According to HSE, titanium cobalt iridium arsenide (Ti4CoIr3As4) in P-43m has a G_VRH of 81.71 GPa, a Young's modulus (Voigt–Reuss–Hill average) of 214.7 GPa, a mixing enthalpy with respect to F-43m TiIrAs and F-43m TiCoAs of 19.63 meV per atom, a Poisson's ratio (Voigt–Reuss–Hill average) of 0.314, an aggregate compressional wave velocity V_P of 5.598 km/s and a polycrystalline transverse sound velocity of 2.914 km/s.
According to GGA-PBEsol, the (10-10) face of gadolinium palladium antimonide (GdPdSb) in P6_3mc (15.8 Å thick film) has a mean density of states in a window of roughly ±0.2 eV centred on E_F of 0.256 states/eV per atom, a spin polarization near E_F of 27.00 % and a largest local magnetic moment (spin contribution) of 6.972 Bohr magnetons.
At the PBEsol+DMFT level, a neutral N vacancy in Mn6N in C2/m (28-atom cell) shows a maximum long-time d-shell magnetic moment in the paramagnetic phase of 0.648 Bohr magnetons and a largest instantaneous d-shell magnetic moment of 2.222 Bohr magnetons.
According to DD-RSH-CAM, La substituting for Ti in anatase TiO2 in I41/amd (1 in 10) has a computed max. energy gap near E_F of 2.570 eV, a computed electronic gap between occupied and empty levels of 1.013 eV, a total spin magnetic moment of the cell of 1 Bohr magnetons and a largest local magnetic moment (spin contribution) of 0.301 Bohr magnetons. Experimentally, undoped TiO2 (anatase, I41/amd) has a band gap of 3.2 eV (bulk value).
At the r²SCAN level, the (110) surface of FeCoPd4 in P4/mmm (7.6 Å film) shows a mean density of states in a window of roughly ±0.2 eV centred on E_F of 0.780 states/eV per atom, a spin polarization near E_F of -67.74 % and a largest local magnetic moment (spin contribution) of 3.425 Bohr magnetons.
At the HSE level, the (001) face of barium silver vanadium telluride (BaAgVTe3) in P2_1/m (9.5 Å thick film) shows a largest local magnetic moment (spin contribution) of 2.208 Bohr magnetons.
According to DFT-LDA, chromium nitride (Cr4N) in Fdd2 has a mean density of states in a window of roughly ±0.2 eV centred on E_F of 1.100 states/eV per atom.
At the TASK level, the (100) surface of Hg2As3Br in C2/c (8.0 Å film) shows a valence band maximum below the vacuum level of 5.32 eV.
At the GGA-PBEsol level, a neutral Ti-on-Mo antisite (site 2 of 3) in Hf2TiMo3N6 in P1 (36-atom cell) shows a mean density of states in a window of roughly ±0.4 eV centred on E_F of 0.312 states/eV per atom.
At the rev-vdW-DF2 level, the V_Ba (q = 0) defect in barium titanium tantalum oxide (Ba2TiTaO6) in Fm-3m (supercell of 40 atoms) shows a mean density of states in a window of roughly ±0.4 eV centred on E_F of 0.192 states/eV per atom.
According to HSE, the (010) face of barium strontium zinc phosphide (BaSrZnP2) in Cmc2_1 (8.3 Å thick film) has a valence band maximum below the vacuum level of 2.50 eV.
According to GGA-PBEsol, the V_Mn (q = 0) defect in Mn6CN2 in P-31m (supercell of 27 atoms) has a mean density of states in a window of roughly ±0.4 eV centred on E_F of 0.895 states/eV per atom, a spin polarization near E_F of 17.32 %, a total spin magnetic moment of the cell of 28.33 Bohr magnetons and a largest local magnetic moment (spin contribution) of 1.829 Bohr magnetons.
According to r²SCAN, the P_C defect (site 1 of 2) in GeSiC in Cm (1 of 12 replaced) has a substitutional energy of -0.20 eV.
At the GGA-PBEsol level, DyMn2Ge2 in I4/mmm shows a net magnetization of 1.72 μ_B/atom.
According to r²SCAN, the Co_i (q = 0) defect in calcium cobalt fluoride (CaCoF5) in C2/c (supercell of 28 atoms) (remark: not the ground state) has a max. displacement of host atoms of 0.349 Å.
At the HISS level, strontium gallium germanide (Sr2Ga2Ge) in C2/m shows a mean density of states in a window of roughly ±0.2 eV centred on E_F of 0.225 states/eV per atom.
According to GGA-PBEsol, the Ta-Nb-Rh compound Ta4Nb5Rh in P4/mmm (remark: without LO-TO splitting) has a highest phonon wavenumber at q = 0 (without LO–TO splitting) of 211 cm^-1.
According to BEEF-vdW, the Cr_i (q = 0) defect in tantalum chromium sulfide (TaCr3S8) in R-3m (supercell of 24 atoms) has a mean density of states in a window of roughly ±0.4 eV centred on E_F of 0.353 states/eV per atom, a spin polarization near E_F of 73.53 %, a total spin magnetic moment of the cell of 19.83 Bohr magnetons and a largest local magnetic moment (spin contribution) of 2.917 Bohr magnetons.
According to MACE-MPA-0+D3(BJ) (machine-learned potential), CsTlO2 in R-3m has a cell volume per atom of 18.5 Å³ per atom.
According to HSE, the Ge_Si defect in Cu2ZnSiSe2Te2 in C2 (1 of 4 replaced) (remark: doubtful: it includes the strain energy of another functional's geometry) has a substitutional energy of 0.25 eV.
According to GGA-PBEsol, palladium tin fluoride (PdSnF6) in P-31c has a ΔE_f of -1.85 eV/atom.
According to HSE, the Cu_Ir defect in Ti-Ir-Au compound Ti4IrAu in P4/mmm (1 of 4 replaced) has a substitutional energy of 2.24 eV.
According to GGA-PBEsol, the (11-20) face of vanadium iridium carbide (V2IrC) in P6_3/mmc (7.1 Å thick film) has a mean density of states in a window of roughly ±0.2 eV centred on E_F of 0.807 states/eV per atom.
At the optPBE-vdW level, the (0001) surface of MnAu3 in P63/mmc (7.0 Å film) (remark: not the ground state) shows a net magnetization of 1.17 μ_B/atom.